{"compound": "CaMg2Sb2 (0001) (P-3m1) contacted by Ir (111) (Fm-3m)", "method": "r2SCAN+rVV10 with HSE06 band edges", "remark": "this method failed a lab check: a barrier's change between two metals on one substrate", "n-type barrier height [eV]": 0.299, "p-type barrier height [eV]": 0.876}
{"compound": "KH (110) (Fm-3m) on GaAs (110) (F-43m), coincidence cell 2", "method": "r2SCAN+rVV10", "ideal work of separation (W_sep) [J/m^2]": 1.19, "shortest nearest-neighbor distance across the interface [Å]": 1.68, "dipole potential step across the interface [eV]": -3.49}
{"compound": "SrS3 (strontium trisulfide)", "space_group": "Pmma, No. 51", "method": "r2SCAN", "formation enthalpy [eV per atom]": -1.05}
{"compound": "Hg0.1875Zn0.25Cd0.4375Mg0.125Te/CdTe (substrate: Hg0.625Mg0.375Te(001))", "method": "HSE06 + spin-orbit coupling", "conduction band step from Hg0.1875Zn0.25Cd0.4375Mg0.125Te to CdTe [eV]": 0.0728, "valence band step from CdTe to Hg0.1875Zn0.25Cd0.4375Mg0.125Te [eV]": 0.0576, "theoretical band gap of Hg0.1875Zn0.25Cd0.4375Mg0.125Te [eV]": 1.13, "theoretical band gap of CdTe [eV]": 1.26}
{"compound": "Ti3AlN (100) (Pm-3m) on SrO (100) (Fm-3m)", "method": "r2SCAN+rVV10", "remark": "this method failed a lab check: work of separation", "ideal work of separation (W_sep) [J/m^2]": 1.09}
{"compound": "SrZrO3 (100) (Pm-3m) contacted by Zr (0001) (P6_3/mmc), coincidence cell 3", "method": "r2SCAN+rVV10 with HSE06 band edges", "remark": "this method failed a lab check: a barrier's change between two metals on one substrate", "n-type barrier height [eV]": 1.16, "p-type barrier height [eV]": 3.69}
{"compound": "Pb2OClF (111) (Cmme)/K2PtS2 (011) (Immm) heterojunction", "method": "r2SCAN+rVV10 with HSE06 band edges", "valence band step from K2PtS2 to Pb2OClF [eV]": -1.65, "conduction band step from K2PtS2 to Pb2OClF [eV]": -0.718}
{"compound": "BAs (110) (F-43m)/ScNiSb (110) (F-43m) heterojunction", "method": "r2SCAN+rVV10 with HSE06 band edges", "valence band step from ScNiSb to BAs [eV]": -0.601, "conduction band step from ScNiSb to BAs [eV]": 0.793}
{"compound": "I-42d CdSiAs2(101) on P63/mmc AgAlO2(10-10)", "method": "r2SCAN+rVV10 with HSE06 band edges", "valence band step from AgAlO2 to CdSiAs2 [eV]": 1.17, "conduction band step from AgAlO2 to CdSiAs2 [eV]": -0.258}
{"compound": "Al (111) (Fm-3m) on Ba3W2O9 (01-12) (R-3c)", "method": "r2SCAN+rVV10", "shortest nearest-neighbor distance across the interface [Å]": 1.87, "dipole potential step across the interface [eV]": 1.42}
{"compound": "FePd (001) (P4/mmm) on InGaP2 (112) (P-4m2) [zincblende (110)]", "method": "r2SCAN+rVV10", "shortest nearest-neighbor distance across the interface [Å]": 2.27, "dipole potential step across the interface [eV]": -0.186}
{"compound": "In on AlGaSb2(001)", "method": "r2SCAN", "interfacial energy σ [J/m^2]": 0.280}
{"compound": "Al (100) (Fm-3m) on La2SiO5 (010) (P2_1/c), coincidence cell 4", "method": "r2SCAN+rVV10", "shortest nearest-neighbor distance across the interface [Å]": 1.79, "dipole potential step across the interface [eV]": 1.61}
{"compound": "monolayer MoSe2 on Pd(100)", "method": "r2SCAN+rVV10", "unrelaxed work of separation W_sep [J/m^2]": 1.41, "interfacial separation d_int [Å]": 2.31, "contact work function [eV]": 5.17, "vacuum level change (sheet-covered minus bare surface) [eV]": -0.404}
{"compound": "Au2Sr", "space_group": "P6/mmm, No. 191", "method": "r2SCAN", "bulk modulus B [GPa]": 59}
{"compound": "ZnGa2O4 (111) (Fd-3m) on K3Sb (10-10) (P6_3/mmc), coincidence cell 2", "method": "r2SCAN+rVV10", "ideal work of separation (W_sep) [J/m^2]": 1.80, "shortest nearest-neighbor distance across the interface [Å]": 2.48, "dipole potential step across the interface [eV]": 0.685}
{"compound": "HfGeO4 (001) (I4_1/a) on Pr2O2Se (0001) (P-3m1)", "method": "r2SCAN+rVV10", "ideal work of separation (W_sep) [J/m^2]": 0.742, "shortest nearest-neighbor distance across the interface [Å]": 2.01, "dipole potential step across the interface [eV]": 0.779}
{"compound": "TiS3 (10-1) (P2_1/m) on Ge (111) (Fd-3m), coincidence cell 4", "method": "r2SCAN+rVV10", "ideal work of separation (W_sep) [J/m^2]": 0.985, "shortest nearest-neighbor distance across the interface [Å]": 2.24, "dipole potential step across the interface [eV]": 0.607}
{"compound": "I4/mmm TaNi2(001) on P3121 Te(10-10)", "method": "r2SCAN+rVV10", "remark": "this method failed a lab check: work of separation", "ideal work of separation (W_sep) [J/m^2]": 2.72}
{"compound": "RbN3 (112) (I4/mcm)/Ga2O3 (100) (C2/m) heterojunction", "method": "r2SCAN+rVV10 with HSE06 band edges", "valence band step from Ga2O3 to RbN3 [eV]": 0.805, "conduction band step from Ga2O3 to RbN3 [eV]": 2.20}
{"compound": "AlGaMgTe4", "space_group": "I-4, No. 82", "method": "r2SCAN+rVV10", "r2SCAN+rVV10 work of adhesion W_ad with Ag(001) [J/m^2]": 0.61, "interfacial energy γ with the silver (001) surface calculated using r2SCAN+rVV10 [J/m^2]": 1.20, "ratio of work of adhesion to work of cohesion for the interface with Ag(001) (DFT, r2SCAN+rVV10)": 0.24}
{"compound": "ZrO2 (110) (Fm-3m) on Sc2O3 (110) (Ia-3)", "method": "r2SCAN+rVV10", "ideal work of separation (W_sep) [J/m^2]": 3.18, "shortest nearest-neighbor distance across the interface [Å]": 2.05, "dipole potential step across the interface [eV]": 0.912}
{"compound": "CoMn", "space_group": "Pm-3m, No. 221", "system": "(110)-oriented surface", "method": "r2SCAN", "WF [eV]": 4.35}
{"compound": "Al4CO4 (010) (Cmc2_1) on LaCrO3 (110) (Pnma)", "method": "r2SCAN+rVV10", "ideal work of separation (W_sep) [J/m^2]": 2.74, "shortest nearest-neighbor distance across the interface [Å]": 1.76, "dipole potential step across the interface [eV]": 1.74}
{"compound": "KLuS2 (10-14) (R-3m)/CsPbBr3 (010) (Pnma) heterojunction", "method": "r2SCAN+rVV10 with HSE06 band edges", "valence band step from CsPbBr3 to KLuS2 [eV]": -0.382, "conduction band step from CsPbBr3 to KLuS2 [eV]": 1.23}
{"compound": "Cd0.25Zn0.75O/ZnO on Cd0.1875Zn0.8125O(0001)", "method": "HSE06 + spin-orbit coupling", "conduction band step from Cd0.25Zn0.75O to ZnO [eV]": 0.473, "theoretical band gap of Cd0.25Zn0.75O [eV]": 1.90, "theoretical band gap of ZnO [eV]": 2.47}
{"compound": "Cu (001) deposited on In2O3 (0001) (corundum type)", "method": "r2SCAN+rVV10", "equilibrium interface separation d_eq [Å]": 1.37}
{"compound": "ML WSe2 in contact with NbS2", "method": "r2SCAN+rVV10", "unrelaxed work of separation W_sep [J/m^2]": 0.379, "interfacial separation d_int [Å]": 3.17, "contact work function [eV]": 6.29, "vacuum level change (sheet-covered minus bare surface) [eV]": -0.891}
{"compound": "Pmn21 WTe2(001) on Pca21 HfO2(110)", "method": "r2SCAN+rVV10", "shortest nearest-neighbor distance across the interface [Å]": 3.00, "dipole potential step across the interface [eV]": -0.199}
{"compound": "ZnS (110) (F-43m) on AlN (11-20) (P6_3mc)", "method": "r2SCAN+rVV10", "ideal work of separation (W_sep) [J/m^2]": 1.03, "shortest nearest-neighbor distance across the interface [Å]": 1.95, "dipole potential step across the interface [eV]": 0.638}
{"compound": "MgSe (100) (Fm-3m)/AlAs (110) (F-43m) heterojunction", "method": "r2SCAN+rVV10 with HSE06 band edges", "valence band step from AlAs to MgSe [eV]": -1.27, "conduction band step from AlAs to MgSe [eV]": -0.709}
{"compound": "Ta (100) (Im-3m) on GaN (10-10) (P6_3mc)", "method": "r2SCAN+rVV10", "remark": "this method failed a lab check: work of separation", "ideal work of separation (W_sep) [J/m^2]": 3.02}